Calculated properties

[DFT (PBE)] erbium manganese germanide (Er2MnGe3) (Fddd): E_f = -0.51 eV atom⁻¹
[rSCAN] NiO, sheet: work function φ = 4.84 eV
[DFT (PBE)] Na2CO3 (C2/m), +3% biaxial strain in the (010) plane (remark: doubtful): hole eff. mass (directional harmonic avg.) = 3.016 m0
[PBE+D3] ZnGeN2 (R3m) (remark: doubtful: it includes the strain energy of another functional's geometry): E_f = -0.10 eV atom⁻¹
[DFT (PBEsol)] titanium ruthenium telluride (TiRuTe) (F-43m), +4.5% biaxial strain in the (111) plane, other dimensions held: hole eff. mass (directional harmonic avg.) = 0.574 m0, strain energy Es = 75.20 meV per atom, average in-plane stress (σxx + σyy)/2 (tensile > 0) = 12.77 GPa
[DFT (PBEsol)] TaGa3 (I4/mmm): density of states within about 0.2 eV of the Fermi energy = 0.194 states/eV per atom, mean Fermi velocity ⟨vF⟩ = 3.754 10⁵ m/s, Drude plasma energy ħω_p along the c axis = 2.643 eV, direction-averaged resistivity scaling figure of merit (ρ0λ) = 37.52 10⁻¹⁶ Ω m², in-plane ρ0 × λ (⊥ c) = 41.35 10⁻¹⁶ Ω m², out-of-plane (c-axis) ρλ product = 31.66 10⁻¹⁶ Ω m²
[DFT (PBEsol)] scandium aluminum oxide (ScAlO3) (Imma): Debye characteristic temperature from elastic data = 729.3 K, hole eff. mass (directional harmonic avg.) = 1.227 m0
[DFT (PBEsol)] intermetallic Pt3Cd (Pm-3m) (remark: doubtful): mean Fermi velocity ⟨vF⟩ = 3.976 10⁵ m/s
[DFT (PBEsol)] barium calcium cadmium oxide (BaCaCd2O4) (P4/mmm): V/N = 15.9 Å³ per atom
[DFT-LDA] FeSi-type OsSi (P213): computed Eg^dir = 0.564 eV [experimental value: band gap = 0.34 eV (cubic)]
[MACE-MPA-0 (machine-learned potential)] InGaNSb (R3m): elastic stiffness constant C44 = 23.08 GPa
[vdW-DF-cx] SnGeS2 (Cmc2_1) (remark: without LO-TO splitting): highest Γ-point phonon frequency = 295 cm^-1
[rev-vdW-DF2] tin zinc selenide (SnZn3Se4) (P4/mmm): E_f = -0.40 eV atom⁻¹
[DFT (PBEsol)] chromium iron boride (CrFeB4) (P-6m2), +1% uniaxial strain along [1-100]: density of states within about 0.2 eV of the Fermi energy = 0.478 states/eV per atom, strain energy Es = 0.739 meV per atom, uniaxial tensile stress (negative in compression) = 3.126 GPa
[r2SCAN meta-GGA] Mg4As2O9 (P-3), P-3 order with 67% unlike pairs (remark: doubtful: it includes the strain energy of another functional's geometry): energy difference ΔE with respect to the P-3c1 arrangement having 50% dissimilar-atom pairs = 63.71 meV per atom
[PBE0@PBE] AlBN2 (R3m), +0.5% biaxial strain in the (0001) plane: computed bandgap energy = 5.12 eV
[DFT (PBEsol)] tantalum vanadium oxide (TaVO5) (Pnma), -1.2% biaxial strain in the (001) plane: CBM effective mass = 0.70 m0
[r2SCAN meta-GGA] Pt6GeSi2 (P-6), +1.5% biaxial strain in the (0001) plane: density of states within about 0.2 eV of the Fermi energy = 0.186 states/eV per atom, strain energy Es = 4.203 meV per atom, average in-plane stress (σxx + σyy)/2 (tensile > 0) = 2.949 GPa
[DFT-LDA] scandium gallium oxide (ScGaO3) (R32), on the lattice of InGaO3: CBM effective mass = 0.42 m0
[MACE-MPA-0 (machine-learned potential)] AgInOS (R3m): wavenumber of the lowest-lying optical phonon at the Brillouin zone centre (negative if imaginary) = 46.56 cm^-1
[r2SCAN meta-GGA] Th2N2S (I4/mmm): computed bandgap energy = 2.35 eV
[DFT (PBE)] BaCaSn2O6 (P4/mmm) (remark: doubtful): hole eff. mass (directional harmonic avg.) = 1.722 m0
[DFT (PBEsol)] Ti3Mo3Si5 (Cm): density of states within about 0.4 eV of the Fermi energy = 0.643 states/eV per atom
[DFT-LDA] tin silicide (SnSi3) (R3m), +0.75% biaxial strain in the (0001) plane: computed bandgap energy = 0.00 eV